DFT results

Crystal, Symmetry, System, Theory, Remark, Result, expt.
orthorhombic Al3Rh5, Cmmm, -, r²SCAN+SOC, -, enthalpy of formation -0.79 eV/atom, -
monoclinic Hg4PbCdSe2Te4, C2, -, BEEF-vdW, doubtful: it includes the strain energy of another functional's geometry, enthalpy of formation -0.13 eV/atom, -
monoclinic C6H4N2O4, P2_1/c, -, vdW-DF2, -, theoretical direct band gap 2.205 eV, -
Ga4Bi2SeS, I-4m2, -, r²SCAN+D3(BJ), -, enthalpy of formation -0.15 eV/atom, -
monoclinic BiSrO3, -, +0.75% shear deformation between [100] and [010], HSE06, -, theoretical energy band gap 1.36 eV, -
orthorhombic AlMn3B4, Pmmm, biaxially strained by -2% in the (001) plane, SevenNet-l3i5 (machine-learned potential), doubtful: it relaxed to a cell whose proportions differ from the given one's by over 8%, cell volume per atom 8.4 Å³/atom, -
trigonal In3AsSb2, P-3m1, "P-3m1 configuration, 17% heteroatomic pairs", PBEsol, -, enthalpy of formation -0.01 eV/atom, -
cubic InIrMn2, F-43m, -, MS-PBEl, -, magnetic moment per atom 0.11 μB/atom, -
Ta3Ni4, I4/mmm, -, PBEsol, -, cell volume per atom 13.5 Å³/atom, -
Heusler Ni2MnSb, Fm-3m, +2% [001] uniaxial strain, PET-OMat-S (machine-learned potential), -, strain energy per atom 0.148 meV/atom; uniaxial stress σ (positive in tension) 0.147 GPa, -
orthorhombic Ni5Pt7, Pmm2, -, PBEsol, -, compression modulus 255 GPa, -
rock-salt NbC, -, biaxially strained by +0.8% in the (110) plane, HSE06, -, mean density of states in a window of roughly ±0.2 eV centred on EF 0.295 states/eV per atom; Fermi velocity averaged over the Fermi surface 10.07 10⁵ m/s, -
Ta2Se3, P21/m, -, r²SCAN, -, cell volume per atom 20.3 Å³/atom, -
Ga3Al2N4P, Cm, -, r²SCAN, -, electron band mass 0.22 m_0, -
trigonal ordered Cd0.125Zn0.875O, P3m1, biaxially strained by +1% in the (11-20) plane, r²SCAN, -, cell volume per atom 12.5 Å³/atom, -
orthorhombic NbCs3O4, Imm2, "under biaxial strain of +1.5% in the (001) plane, other dimensions fixed", vdW-DF, doubtful, hole conductivity effective mass (directional harmonic mean) 6.512 m_0, -
trigonal Hf3VS4Te4, P3m1, -, HSE06, -, theoretical energy band gap 0.00 eV, -
monoclinic Tl3AsSeS2, Cm, -, optB88-vdW, -, enthalpy of formation -0.40 eV/atom, -
tetragonal CrCs2F5, P4/mmm, -, PBEsol, -, magnetic moment per atom 0.00 μB/atom, -
monoclinic HgCu2GeS4, C2, -, r²SCAN, -, volumetric mass density 5.491 g/cm3; average nearest-neighbor distance 2.310 angstrom, "HgCu2GeS4 (stannite, I-42m): density = 5.53 g/cm³ (300 K, X-ray)"
Pd2AuGa, P42/mmc, -, PET-OMat-S (machine-learned potential), -, cell volume per atom 15.9 Å³/atom, -
AgHS, Aem2, -, rSCAN, -, electron band mass 0.49 m_0, -
orthorhombic Cu2SrO3, Pmmn, biaxially strained by +1.6% in the (010) plane, LDA, -, mean density of states in a window of roughly ±0.4 eV centred on EF 0.301 states/eV per atom; strain energy per atom 3.761 meV/atom; average in-plane stress (tensile positive) 2.791 GPa, -
trigonal CrNb2Ta3C6, P3m1, -, SCAN+rVV10, doubtful: it includes the strain energy of another functional's geometry, enthalpy of formation -0.52 eV/atom, -